Relaxed structures from a DFT study of an O vacancy holding one H in amorphous Al-Sn-Zn oxide (Al:Sn:Zn = 1:2:4)

They can include metastable forms and reference structures, such as a clean host or a free molecule. Learned potentials proposed many of the starting structures, and made any amorphous part.

A periodic cell (Al10HO94Sn20Zn40, net moment 1 μB), relaxed in HSE06:
165
Lattice="12.5944 0 0 0 12.5944 0 0 0 12.5944" pbc="T T T"
Zn 0.463 2.037 0.06
O 11.559 5.301 0.337
Al 6.717 0.054 0.503
Zn 8.1 7.483 0.455
Sn 9.517 1.842 0.631
Zn 3.597 1.094 0.692
O 11.257 0.989 0.986
O 3.939 3.485 1.195
Zn 6.142 9.748 1.216
O 9.332 6.214 1.284
O 7.887 1.066 1.352
Sn 11.235 7.035 1.488
H 0.326 7.935 1.535
O 0.327 11.182 1.526
Zn 5.741 2.873 1.577
O 0.739 3.179 1.576
O 9.802 10.837 1.579
O 6 11.534 1.632
Zn 2.923 7.943 1.652
O 5.057 8.104 1.729
O 7.734 8.856 1.918
Zn 11.617 4.018 2.092
O 9.717 3.238 2.185
Zn 2.529 4.348 2.177
Sn 11.224 12.107 2.378
O 3.091 0.417 2.46
O 2.47 9.623 2.538
Zn 0.483 9.388 2.617
Al 9.19 9.521 2.631
O 6.704 4.111 2.712
Zn 8.516 5.03 2.69
O 2.554 6.282 2.71
O 10.494 8.352 2.779
O 5.596 1.362 2.873
Zn 1.771 11.694 2.939
O 11.883 5.787 2.95
Zn 4.806 12.081 2.997
Zn 6.472 7.693 3.076
Zn 7.406 0.887 3.442
Zn 0.659 2.189 3.428
O 9.704 0.573 3.504
O 0.064 0.367 3.62
Zn 3.871 1.853 3.651
O 7.747 6.513 3.728
O 11.632 10.588 3.709
O 2.376 3.071 3.816
Zn 0.95 6.516 3.782
O 11.702 3.175 4.051
Zn 3.627 9.415 4.098
Sn 9.822 2.574 4.242
Zn 3.778 6.666 4.34
O 0.114 8.216 4.253
O 9.243 9.798 4.344
O 5.176 8.076 4.474
O 7.83 2.412 4.643
Sn 6.26 3.861 4.619
O 9.469 4.711 4.626
Al 10.937 8.931 4.578
O 4.487 11.093 4.602
O 4.355 4.901 4.719
Zn 11.438 5.08 4.794
O 1.653 11.114 4.88
Zn 9.039 11.565 4.913
O 4.964 2.463 5.24
O 0.978 5.106 5.234
O 2.678 8.045 5.183
Sn 12.356 11.659 5.319
O 7.323 12.34 5.271
Sn 2.741 4.027 5.565
Sn 8.472 6.38 5.552
O 10.297 7.503 5.596
O 6.919 5.034 6.046
Sn 1.066 8.753 6.032
Zn 5.873 11.335 6.036
O 10.493 12.02 6.02
O 7.465 8.091 6.135
Al 5.731 8.217 6.133
O 11.931 9.76 6.09
Zn 3.16 11.303 6.15
O 10.036 2.183 6.261
Zn 8.001 1.257 6.447
O 0.126 0.541 6.646
O 2.728 2.239 6.592
O 11.444 5.255 6.775
O 5.251 9.694 6.983
O 2.54 5.23 7.129
Al 0.717 5.479 7.067
O 4.45 12.539 7.107
Sn 4.692 1.974 7.192
O 0.344 7.258 7.181
O 2.119 9.998 7.221
Zn 10.557 3.695 7.408
O 5.09 7.116 7.374
Sn 10.848 0.662 7.538
O 6.622 2.04 7.471
O 8.914 6.402 7.563
Sn 10.913 7.222 7.573
Zn 1.639 0.94 7.67
Zn 5.709 5.288 7.676
Zn 8.177 8.524 7.877
O 4.574 3.723 8.123
O 8.946 0.769 8.222
O 10.026 8.904 8.347
O 0.594 4.515 8.553
O 11.46 2.238 8.723
Zn 2.758 4.11 8.747
Zn 7.428 3.11 8.818
Sn 4.774 8.499 8.797
O 9.323 3.822 8.898
O 11.374 11.911 8.893
Zn 4.802 11.918 8.988
O 2.088 12.103 9.047
O 7.059 5.039 9.095
O 1.742 2.174 9.224
Al 8.89 5.532 9.164
O 2.704 8.071 9.172
O 6.788 8.694 9.226
O 12.476 9.337 9.184
Sn 1.784 10.034 9.181
Al 10.832 10.261 9.319
Al 0.25 3.079 9.387
O 10.623 6.404 9.383
O 6.616 11.559 9.415
O 4.004 10.222 9.614
O 4.408 1.13 9.836
O 9.045 10.801 9.799
Sn 8.237 0.085 9.974
O 7.19 1.806 10.309
Zn 10.092 2.666 10.266
O 4.814 7.066 10.352
Sn 2.487 0.814 10.563
O 2.568 4.759 10.608
Sn 7.29 10.029 10.643
Sn 2.791 6.848 10.785
Zn 9.907 7.524 10.799
Zn 11.476 12.456 10.8
Al 5.562 1.982 10.924
Zn 6.567 5.244 10.944
O 8.67 5.948 10.896
O 9.804 0.872 11.138
O 12.384 3.342 11.078
O 11.29 10.518 11.148
O 0.847 6.864 11.219
Zn 12.557 8.758 11.163
O 1.565 9.983 11.19
O 5.272 3.69 11.264
O 0.604 0.513 11.478
Zn 3.655 10.194 11.621
O 8.582 8.831 11.675
O 7.54 11.764 11.83
O 2.744 2.316 11.915
Sn 0.654 4.974 11.901
O 5.733 9.411 11.894
O 9.342 3.29 11.96
Al 3.7 4.028 12.046
O 3.102 12.079 12.053
Zn 9.651 5.087 12.305
O 11.041 8.096 12.345
O 3.244 8.325 12.285
Sn 5.08 7.414 12.414
Zn 10.027 9.996 12.437
Zn 1.137 11.408 12.42
O 3.716 5.842 12.466
O 5.523 1.266 12.565
O 6.646 6.299 12.588

A periodic cell (Al10HO94Sn20Zn40, charge -1), relaxed in r2SCAN:
165
Lattice="12.5944 0 0 0 12.5944 0 0 0 12.5944" pbc="T T T"
O 6.657 6.294 0.004
Zn 0.367 2.014 0.058
O 11.498 5.276 0.381
Zn 8.091 7.496 0.449
Al 6.701 0.044 0.509
Sn 9.489 1.843 0.623
Zn 3.564 1.134 0.699
O 11.227 0.956 0.964
O 3.921 3.467 1.19
Zn 6.093 9.743 1.241
O 9.29 6.224 1.3
O 7.866 1.053 1.376
Zn 5.73 2.876 1.542
Sn 11.213 7.016 1.505
H 0.308 7.956 1.548
O 0.317 11.168 1.519
O 0.664 3.023 1.647
Zn 2.901 7.937 1.62
O 9.778 10.825 1.58
O 5.04 8.096 1.73
O 5.989 11.531 1.652
O 7.706 8.854 1.921
Zn 11.605 3.992 2.113
Zn 2.427 4.35 2.051
O 9.706 3.229 2.197
Sn 11.208 12.093 2.38
O 3.073 0.42 2.456
O 2.48 9.637 2.515
Zn 0.491 9.37 2.59
Al 9.159 9.515 2.64
O 6.718 4.086 2.678
Zn 8.505 5.017 2.668
O 2.547 6.291 2.687
O 10.457 8.335 2.8
O 5.585 1.371 2.869
Zn 1.772 11.677 2.925
O 11.888 5.769 2.971
Zn 6.459 7.659 3.047
Zn 4.791 12.101 3.009
Zn 7.393 0.887 3.441
O 9.69 0.558 3.521
Zn 0.662 2.157 3.465
O 0.056 0.345 3.634
Zn 3.865 1.895 3.607
O 7.697 6.466 3.735
O 11.626 10.565 3.707
O 2.372 3.094 3.788
Zn 0.96 6.507 3.783
O 11.707 3.166 4.092
Zn 3.643 9.423 4.071
O 0.119 8.213 4.237
Sn 9.817 2.576 4.261
Zn 3.786 6.682 4.273
O 9.227 9.81 4.353
O 5.187 8.095 4.453
Sn 6.26 3.881 4.602
O 9.475 4.716 4.617
Al 10.931 8.929 4.572
O 4.484 11.1 4.601
O 7.818 2.403 4.655
O 4.389 4.938 4.68
Zn 11.449 5.077 4.808
O 1.651 11.084 4.87
Zn 9.029 11.58 4.919
O 4.938 2.491 5.239
O 0.978 5.103 5.225
O 2.705 8.048 5.162
Sn 12.348 11.652 5.325
O 7.306 12.347 5.271
Sn 2.776 4.034 5.538
Sn 8.477 6.372 5.554
O 10.303 7.502 5.586
Sn 1.087 8.767 6.006
Zn 5.873 11.329 6.043
O 10.482 12.022 6.037
O 6.941 5.012 6.073
O 7.474 8.098 6.121
Al 5.736 8.218 6.116
O 11.922 9.748 6.099
Zn 3.15 11.331 6.14
O 10.032 2.202 6.288
Zn 8.006 1.255 6.453
O 0.135 0.554 6.637
O 2.722 2.24 6.597
O 11.451 5.269 6.782
O 5.255 9.696 6.973
O 2.579 5.262 7.094
Al 0.743 5.486 7.053
O 4.455 12.521 7.097
Sn 4.694 1.967 7.203
O 0.371 7.265 7.166
O 2.132 10.014 7.211
Zn 10.594 3.707 7.439
O 5.105 7.11 7.357
O 6.633 2.019 7.49
Sn 10.864 0.682 7.555
O 8.918 6.416 7.571
Sn 10.934 7.247 7.576
Zn 1.634 0.962 7.677
Zn 5.722 5.294 7.684
Zn 8.18 8.522 7.868
O 4.601 3.736 8.105
O 8.949 0.769 8.215
O 10.019 8.932 8.323
O 0.629 4.518 8.527
O 11.491 2.264 8.737
Zn 2.789 4.14 8.711
Zn 7.454 3.109 8.82
Sn 4.774 8.497 8.791
O 9.346 3.83 8.922
O 11.398 11.912 8.902
Zn 4.802 11.913 8.984
O 2.089 12.107 9.032
O 7.069 5.036 9.101
O 2.694 8.069 9.143
O 1.743 2.182 9.231
Al 8.897 5.542 9.168
O 6.804 8.688 9.22
O 12.464 9.312 9.175
Sn 1.779 10.03 9.176
Al 10.837 10.26 9.325
Al 0.275 3.127 9.442
O 10.631 6.424 9.391
O 6.62 11.563 9.404
O 4.006 10.229 9.621
O 4.424 1.14 9.799
O 9.06 10.81 9.805
Sn 8.245 0.101 9.977
O 7.196 1.814 10.313
Zn 10.176 2.725 10.318
O 4.82 7.076 10.332
O 2.706 4.761 10.524
Sn 2.491 0.817 10.557
Sn 7.299 10.03 10.645
Sn 2.771 6.811 10.756
Zn 9.932 7.518 10.822
Zn 11.476 12.453 10.815
Al 5.564 1.983 10.923
O 8.671 5.958 10.901
Zn 6.59 5.223 10.963
O 9.823 0.896 11.134
O 12.365 3.359 11.126
O 0.838 6.848 11.237
Zn 12.583 8.694 11.156
O 1.552 9.982 11.188
O 11.304 10.512 11.154
O 5.313 3.689 11.298
O 0.602 0.504 11.479
Zn 3.644 10.195 11.632
O 8.597 8.83 11.677
O 7.548 11.772 11.837
O 2.786 2.319 11.884
O 5.737 9.423 11.9
O 9.262 3.307 11.961
Al 3.7 4.045 12.015
O 3.104 12.075 12.06
Sn 0.755 4.955 12.172
Zn 9.65 5.096 12.309
O 3.239 8.336 12.275
Sn 5.08 7.412 12.393
O 11.043 8.1 12.365
Zn 10.052 9.986 12.45
Zn 1.13 11.401 12.418
O 3.753 5.848 12.466
O 5.511 1.25 12.559

A periodic cell (Al10HO94Sn20Zn40, charge -1), relaxed in HSE06:
165
Lattice="12.5944 0 0 0 12.5944 0 0 0 12.5944" pbc="T T T"
Zn 0.491 2.076 0.008
O 11.506 5.293 0.374
Al 6.711 0.049 0.51
Zn 8.095 7.494 0.45
Sn 9.507 1.832 0.642
Zn 3.581 1.112 0.684
O 11.217 0.934 0.974
O 3.914 3.478 1.171
Zn 6.131 9.748 1.22
O 9.294 6.219 1.302
O 7.88 1.052 1.368
Sn 11.207 7.014 1.501
H 0.303 7.926 1.55
O 0.323 11.171 1.53
Zn 5.715 2.897 1.554
Zn 2.92 7.932 1.627
O 9.798 10.817 1.585
O 5.999 11.531 1.644
O 0.668 3.037 1.651
O 5.057 8.106 1.718
O 7.725 8.856 1.926
Zn 11.603 3.994 2.107
Zn 2.421 4.344 2.054
O 9.708 3.218 2.206
Sn 11.215 12.091 2.383
O 3.078 0.415 2.453
O 2.469 9.616 2.53
Zn 0.483 9.372 2.609
Al 9.181 9.513 2.642
O 6.702 4.101 2.705
Zn 8.505 5.025 2.693
O 2.551 6.286 2.703
O 10.475 8.335 2.797
O 5.58 1.371 2.85
Zn 1.764 11.686 2.937
O 11.874 5.772 2.966
Zn 4.79 12.093 2.992
Zn 6.463 7.683 3.063
Zn 7.383 0.899 3.442
O 9.702 0.561 3.525
Zn 0.647 2.161 3.459
O 0.049 0.343 3.641
Zn 3.858 1.889 3.608
O 7.714 6.494 3.742
O 11.625 10.573 3.714
O 2.367 3.089 3.801
Zn 0.946 6.51 3.77
O 11.692 3.163 4.094
Zn 3.627 9.414 4.087
Sn 9.816 2.568 4.26
Zn 3.774 6.665 4.309
O 0.112 8.211 4.255
O 9.236 9.805 4.351
O 5.175 8.078 4.468
O 7.825 2.412 4.648
Sn 6.257 3.873 4.614
O 9.46 4.715 4.625
Al 10.935 8.93 4.58
O 4.481 11.096 4.595
O 4.373 4.909 4.717
Zn 11.434 5.07 4.804
O 1.647 11.103 4.88
Zn 9.048 11.582 4.907
O 4.973 2.456 5.216
O 0.965 5.105 5.224
O 2.685 8.047 5.18
Sn 12.349 11.653 5.327
O 7.321 12.344 5.267
Sn 2.742 4.036 5.54
Sn 8.471 6.377 5.556
O 10.291 7.507 5.599
Sn 1.072 8.755 6.024
Zn 5.87 11.336 6.026
O 10.492 12.021 6.041
O 6.93 5.024 6.054
O 7.465 8.092 6.13
Al 5.73 8.218 6.126
O 11.93 9.755 6.094
Zn 3.157 11.308 6.147
O 10.032 2.19 6.283
Zn 8.009 1.251 6.455
O 0.128 0.541 6.647
O 2.733 2.248 6.578
O 11.438 5.267 6.78
Al 0.724 5.485 7.049
O 5.252 9.698 6.971
O 2.555 5.261 7.086
O 4.455 12.54 7.098
Sn 4.702 1.975 7.164
O 0.346 7.262 7.172
O 2.118 10.003 7.215
Zn 10.593 3.695 7.442
O 5.101 7.122 7.373
O 6.629 2.027 7.478
Sn 10.86 0.674 7.556
O 8.909 6.407 7.567
Sn 10.915 7.232 7.572
Zn 1.629 0.974 7.674
Zn 5.724 5.295 7.679
Zn 8.181 8.527 7.871
O 4.591 3.728 8.069
O 8.953 0.765 8.224
O 10.029 8.919 8.334
O 0.62 4.497 8.505
O 11.491 2.254 8.74
Zn 2.783 4.138 8.7
Zn 7.45 3.1 8.824
Sn 4.777 8.51 8.795
O 9.342 3.823 8.923
O 11.383 11.913 8.901
Zn 4.815 11.929 8.986
O 2.089 12.104 9.033
O 7.067 5.03 9.101
O 1.743 2.176 9.233
Al 8.896 5.533 9.168
O 2.708 8.084 9.159
O 6.797 8.714 9.216
O 12.477 9.332 9.177
Sn 1.784 10.035 9.177
Al 10.842 10.26 9.326
Al 0.275 3.122 9.437
O 10.618 6.418 9.378
O 6.63 11.569 9.415
O 4.012 10.235 9.609
O 4.412 1.129 9.835
O 9.057 10.809 9.807
Sn 8.25 0.096 9.982
O 7.189 1.802 10.31
Zn 10.165 2.708 10.316
O 4.823 7.1 10.336
O 2.725 4.781 10.507
Sn 2.486 0.806 10.554
Sn 7.302 10.037 10.643
Sn 2.788 6.819 10.757
Zn 9.922 7.512 10.818
Zn 11.472 12.453 10.815
Al 5.563 1.975 10.929
O 8.677 5.944 10.9
Zn 6.576 5.226 10.958
O 9.812 0.887 11.132
O 12.391 3.386 11.114
O 0.859 6.854 11.223
Zn 12.59 8.7 11.15
O 1.56 9.991 11.182
O 11.302 10.508 11.15
O 5.298 3.678 11.294
O 0.603 0.506 11.474
Zn 3.641 10.195 11.617
O 8.59 8.832 11.673
O 7.546 11.77 11.837
O 2.732 2.31 11.898
O 5.747 9.425 11.892
O 9.296 3.285 11.981
Al 3.689 4.057 12.007
O 3.098 12.077 12.052
Sn 0.755 4.986 12.16
Zn 9.65 5.082 12.315
O 3.247 8.336 12.273
O 3.763 5.862 12.45
Sn 5.083 7.429 12.389
O 11.041 8.091 12.362
Zn 10.051 9.978 12.445
Zn 1.123 11.407 12.417
O 5.516 1.249 12.562
O 6.651 6.314 12.578

A periodic cell (Al10O95Sn20Zn40), relaxed in r2SCAN:
165
Lattice="12.5944 0 0 0 12.5944 0 0 0 12.5944" pbc="T T T"
Zn 8.125 7.482 0.426
Al 6.682 0.089 0.531
Sn 9.485 1.881 0.615
Zn 3.697 1.206 0.755
O 11.246 1.053 0.976
O 3.859 3.473 1.152
O 9.389 6.234 1.25
Sn 11.371 7.001 1.324
Zn 6.247 9.772 1.304
O 7.891 1.061 1.378
O 0.611 7.921 1.477
O 0.3 11.185 1.511
O 0.805 3.221 1.572
Zn 2.558 8.088 1.593
O 9.825 10.858 1.616
O 6.017 11.576 1.735
Zn 5.641 3.356 1.762
O 5.207 8.104 1.852
O 7.833 8.839 1.897
Zn 11.662 3.966 2.01
O 9.736 3.306 2.17
Zn 2.457 4.357 2.179
O 2.931 9.919 2.434
Sn 11.236 12.178 2.364
O 3.046 0.375 2.45
Zn 0.078 9.419 2.518
O 5.555 1.638 2.622
Al 9.286 9.472 2.629
O 2.646 6.241 2.736
O 10.675 8.381 2.691
Zn 4.379 11.537 2.7
Zn 8.654 5.136 2.759
O 11.899 5.72 2.835
O 6.704 4.465 2.871
Zn 1.731 11.568 2.961
Zn 6.611 7.609 3.115
Zn 7.132 0.869 3.401
Zn 0.726 2.137 3.353
O 9.797 0.56 3.528
O 0.151 0.328 3.626
Zn 3.919 1.701 3.632
Zn 0.952 6.591 3.618
O 11.596 10.617 3.743
O 2.432 3.02 3.792
O 8.098 6.721 3.776
O 11.76 3.117 4.023
Zn 3.811 9.25 4.056
Sn 9.846 2.552 4.195
Zn 3.83 6.566 4.299
O 0.107 8.206 4.302
O 9.276 9.733 4.358
O 7.831 2.39 4.526
O 5.3 7.915 4.538
O 4.515 11.018 4.594
Sn 6.294 3.805 4.713
O 9.579 4.698 4.703
Al 10.964 8.92 4.664
Zn 11.581 5.005 4.753
Zn 9.073 11.574 4.785
O 1.621 10.951 4.929
O 4.395 4.852 4.97
O 2.738 8.003 5.122
O 5.031 2.306 5.183
O 1.025 5.166 5.234
O 7.33 12.33 5.162
Sn 12.349 11.645 5.346
Sn 2.695 3.926 5.57
Sn 8.599 6.372 5.645
O 10.36 7.53 5.737
Sn 1.141 8.79 5.975
Zn 5.918 11.276 5.963
O 10.454 11.968 6.043
O 7.027 5.036 6.092
Zn 3.222 11.191 6.114
O 9.978 2.157 6.226
Al 5.797 8.147 6.199
O 11.938 9.741 6.161
O 7.538 8.013 6.308
Zn 8.038 1.195 6.37
O 2.767 2.077 6.518
O 0.119 0.541 6.642
O 11.502 5.217 6.81
O 5.322 9.651 6.998
Al 0.709 5.476 7.105
O 4.523 12.433 7.084
Sn 4.724 1.865 7.152
O 0.451 7.263 7.216
O 6.677 2.087 7.323
Zn 10.472 3.695 7.337
O 2.372 4.878 7.293
O 2.221 9.93 7.259
O 5.083 7.065 7.421
Sn 10.826 0.65 7.53
Zn 1.681 0.859 7.63
Zn 5.663 5.235 7.587
O 9.09 6.372 7.735
Sn 11.047 7.245 7.679
Zn 8.213 8.528 8.018
O 4.636 3.646 8.059
O 8.92 0.777 8.214
O 11.473 2.292 8.574
O 10.046 8.778 8.655
Zn 7.431 3.022 8.775
O 9.307 3.819 8.909
Zn 2.956 3.975 8.911
O 0.408 4.721 8.857
Sn 4.79 8.464 8.853
O 11.384 11.966 8.942
Zn 4.802 11.872 8.97
O 2.104 12.097 9.028
O 6.935 4.967 9.104
O 1.773 2.212 9.153
Al 8.643 5.435 9.17
O 2.757 8.026 9.235
O 12.491 9.387 9.231
Sn 1.825 10.001 9.217
Al 0.255 3.028 9.322
O 6.795 8.681 9.311
Al 10.872 10.319 9.421
O 6.606 11.576 9.461
O 11.124 6.51 9.605
O 4.391 1.157 9.716
O 4.025 10.21 9.663
O 9.054 10.809 9.8
Sn 8.254 0.095 9.994
O 7.172 1.808 10.27
Zn 10.153 2.721 10.297
O 4.879 7.002 10.433
Sn 2.508 0.801 10.548
O 2.542 4.765 10.612
Sn 12.41 5.449 10.721
Zn 9.887 7.719 10.678
Sn 7.255 10.067 10.716
O 8.788 6.101 10.762
Al 5.539 1.961 10.872
Zn 6.221 5.329 10.858
Sn 2.829 6.797 10.877
Zn 11.505 12.544 10.865
O 12.242 3.364 10.957
O 9.818 0.936 11.123
O 5.163 3.662 11.202
O 0.895 7.02 11.195
O 1.607 10.056 11.238
O 11.307 10.622 11.218
Zn 0.015 8.884 11.311
O 0.621 0.624 11.467
O 8.568 8.886 11.708
Zn 3.69 10.223 11.702
O 2.687 2.346 11.875
O 9.237 3.341 11.934
O 7.587 11.786 11.886
Al 3.605 4.024 12.009
O 5.713 9.457 11.988
O 3.111 12.121 12.077
Zn 9.545 5.137 12.27
O 11.025 8.184 12.287
O 3.276 8.331 12.33
O 5.457 1.122 12.407
Zn 0.646 2.334 12.484
O 3.734 5.811 12.516
O 6.676 6.27 12.532
Zn 10.009 10.053 12.468
Zn 1.173 11.519 12.456
O 11.575 5.384 12.577
Sn 5.081 7.415 12.581

A periodic cell (Al10HO94Sn20Zn40, charge +1), relaxed in r2SCAN:
165
Lattice="12.5944 0 0 0 12.5944 0 0 0 12.5944" pbc="T T T"
O 11.605 5.406 0.016
Al 6.713 0.082 0.523
Zn 8.169 7.502 0.455
Sn 9.513 1.895 0.6
Zn 3.576 1.132 0.738
O 11.215 0.966 0.978
O 3.901 3.404 1.208
O 9.434 6.274 1.274
Zn 6.134 9.747 1.288
O 7.863 1.143 1.353
Sn 11.414 7.164 1.458
O 0.29 11.103 1.509
Zn 5.752 2.881 1.587
O 0.796 3.21 1.579
O 9.732 10.816 1.634
Zn 2.915 7.899 1.664
O 6.028 11.54 1.659
O 5.065 8.07 1.785
O 7.707 8.806 1.942
Zn 11.678 4.035 1.995
O 9.761 3.316 2.164
Zn 2.486 4.314 2.187
Zn 0.486 9.223 2.417
Sn 11.202 12.084 2.367
O 3.048 0.376 2.482
O 2.482 9.607 2.51
Zn 8.592 5.066 2.65
O 6.699 4.168 2.677
O 2.599 6.233 2.714
Al 9.153 9.479 2.685
O 5.576 1.343 2.832
O 11.918 5.726 2.904
O 10.418 8.278 2.86
Zn 1.753 11.59 2.949
Zn 4.785 12.065 2.997
Zn 6.522 7.622 3.099
Zn 7.388 0.88 3.422
Zn 0.683 2.126 3.354
O 9.704 0.566 3.514
O 0.108 0.306 3.601
Zn 3.868 1.833 3.638
Zn 0.963 6.513 3.739
O 11.567 10.573 3.73
O 2.383 3.063 3.821
O 7.779 6.433 3.787
O 11.765 3.133 4.049
Zn 3.685 9.36 4.05
Sn 9.86 2.571 4.201
O 0.123 8.212 4.211
Zn 3.8 6.628 4.326
O 9.18 9.764 4.404
O 5.235 8.025 4.488
O 7.848 2.43 4.582
Sn 6.311 3.885 4.607
Al 10.929 8.916 4.574
O 4.492 11.046 4.59
O 9.582 4.705 4.718
Zn 11.559 5.022 4.782
O 4.388 4.927 4.924
O 1.618 10.954 4.923
Zn 9.03 11.565 4.881
O 5.013 2.448 5.181
O 2.723 8.018 5.15
O 7.304 12.342 5.233
O 1.054 5.188 5.28
Sn 12.32 11.623 5.314
Sn 2.727 3.964 5.599
Sn 8.571 6.336 5.607
O 10.332 7.51 5.686
Sn 1.11 8.801 5.95
Zn 5.899 11.286 6.018
O 7.025 4.97 6.118
O 11.906 9.707 6.128
Zn 3.17 11.239 6.135
O 10.454 11.974 6.057
O 9.993 2.16 6.223
Al 5.766 8.161 6.151
O 7.504 7.975 6.254
Zn 8.045 1.242 6.386
O 2.766 2.091 6.502
O 0.131 0.513 6.618
O 11.514 5.229 6.835
O 5.303 9.65 6.989
Sn 4.724 1.877 7.1
Al 0.713 5.501 7.14
O 4.465 12.443 7.085
O 0.436 7.287 7.204
Zn 10.468 3.705 7.323
O 2.364 4.87 7.345
O 2.202 9.918 7.257
O 6.641 1.914 7.445
O 5.049 7.068 7.373
Sn 10.847 0.676 7.517
Zn 1.675 0.871 7.614
Zn 5.654 5.242 7.569
Sn 11.023 7.279 7.632
O 9.082 6.382 7.726
Zn 8.186 8.514 7.963
O 4.65 3.637 8.054
O 8.949 0.829 8.232
O 11.496 2.324 8.541
O 10.015 8.81 8.598
Zn 7.383 3.018 8.778
Sn 4.77 8.47 8.803
O 9.283 3.814 8.881
Zn 2.988 3.941 8.936
O 0.407 4.754 8.917
O 11.376 11.996 8.939
Zn 4.762 11.889 8.977
O 2.098 12.103 9.023
O 6.918 4.964 9.103
Al 8.622 5.428 9.142
O 1.778 2.217 9.153
O 12.454 9.434 9.235
Sn 1.799 10.014 9.203
Al 0.261 3.036 9.328
O 2.707 7.984 9.252
O 6.774 8.685 9.271
Al 10.806 10.362 9.377
O 6.569 11.589 9.445
O 11.224 6.658 9.607
O 3.984 10.189 9.638
O 9.008 10.825 9.747
O 4.386 1.123 9.82
Sn 8.23 0.116 9.967
O 7.165 1.823 10.318
Zn 10.104 2.723 10.274
O 4.907 6.982 10.376
Sn 2.485 0.801 10.549
O 2.555 4.742 10.634
Sn 12.279 5.41 10.729
O 8.868 6.077 10.726
Zn 9.868 7.749 10.659
Sn 7.237 10.074 10.673
Sn 2.898 6.735 10.832
Al 5.536 1.96 10.923
Zn 6.272 5.267 10.885
Zn 11.484 12.586 10.859
O 12.211 3.327 10.96
O 9.792 0.957 11.121
O 5.164 3.659 11.221
O 1.575 10.063 11.235
O 11.205 10.683 11.199
Zn 12.475 9.086 11.266
O 0.914 6.966 11.388
O 0.615 0.618 11.48
O 8.525 8.897 11.703
Zn 3.646 10.188 11.679
O 7.566 11.806 11.847
O 2.672 2.34 11.896
O 9.258 3.377 11.943
O 5.683 9.446 11.946
Al 3.627 3.996 12.07
O 3.107 12.107 12.079
O 11.02 8.225 12.248
Zn 9.581 5.173 12.304
O 3.258 8.274 12.291
H 0.846 6.995 12.369
Zn 0.626 2.333 12.494
O 3.775 5.795 12.518
O 6.732 6.292 12.497
Sn 5.138 7.42 12.472
Zn 9.957 10.061 12.48
Zn 1.164 11.532 12.485
O 5.488 1.26 12.562
